First-principles data

- w-aluminium nitride, interstitial Al (Al(i)), charge +1, atom: Al with 4 N at 1.84 to 1.97 Å and 1 Al at 2.49 Å, bonded to the defect's own Al: HSE06 ΔSCF on r2SCAN geometries (remark: such values missed their lab check, which had only other elements) core-level Al 2p binding-energy shift (relative to the perfect crystal) 1.01 eV
- Br loss from SiBr4* to give SiBr3* and Br* on the Si-terminated (210) facet of HfSi (axis convention b < c < a): rev-vdW-DF2 (remark: this method missed its lab check) activation barrier from the adsorbed reactant 0.11 eV, energy of the transition state relative to the gas-phase reactant -0.80 eV
- rhombohedral aluminum trifluoride, Ta on the Al site (Ta(Al)): r2SCAN with HSE06 band edges (remark: spin-orbit coupling matters here, and is left out; less sure for a partly filled d or f shell; an unsure finite-size correction; the host's gap may be too narrow) transition level above valence band (+2/+1) 4.74 eV, transition level below conduction band (+2/+1) 5.78 eV, transition level above valence band (-1/-2) 10.13 eV, transition level below conduction band (-1/-2) 0.38 eV
- gas-phase reaction SiH3(OiPr) → SiH2(OiPr) + H: PBE0-D3(BJ) Si-H distance to the leaving ligand in the reactant 1.490 Å, total Wiberg-Mayer bond order to the leaving ligand 0.91, relaxed force constant of the bond that breaks 276 N/m, Bader charge on the leaving ligand in the reactant -0.68 e, electronic dissociation energy to unrelaxed fragments 386 kJ/mol
- scandium-doped wurtzite AlN (37.5% of cation sites), relaxed lattice parameters and positions (zero stress), one Al30Sc18N48 SQS, no configurational averaging: HSE06 on r2SCAN+rVV10 geometries (remark: this method missed its lab check) computed band gap (counting any defect levels) 4.55 eV
- a-HfF4, reaction Hf* + 4 F* + pyridine(g) → Hf vacancy + HfF4(py)(g) (py = pyridine) at a top Hf atom (originally bonded to 6 F), in-plane supercell area: 1.39 nm2: HSE06-D3(BJ)//r2SCAN+rVV10 (remark: not checked against measurements; one site of one small amorphous model) overall reaction energy per atom removed 1.60 eV
- orthorhombic Hf0.5Zr0.5O2 between TiN(111) electrodes, O atom (bonded to 2 Hf at 1.99 to 2.10 Å and 1 Zr at 2.13 Å; 3.6 Å into the orthorhombic Hf0.5Zr0.5O2 from the electrode's outer plane that the polarization points away from) in a stack: PBEsol ΔSCF on r2SCAN geometries (remark: atoms' shifts narrowly missed their lab check; one small model of the interface; the stack's own moments are left out; the oxide's binding energies are probably too high) core-level O 1s binding energy (from the Fermi level, calibrated to one measured line) 531.55 eV
- Gd,Si-codoped polar orthorhombic (Pca2_1) Hf0.5Zr0.5O2 with Gd on 6.25% and Si on 3.12% of the cation sites and compensating vacancies on 1.56% of the O sites, 0 GPa, one Zr15Hf14Gd2SiO63 quasirandom supercell, spatially uniform +P to −P switching, cross-plane oxygen motion through Pbcm: DFT (PBEsol) (remark: not checked against measurements) switching barrier 133.3 meV per formula unit, energy of the reversed state relative to the start, with the dopants left in place 11.7 meV per formula unit, spontaneous polarization (half the charge switched along c) 70.6 μC/cm²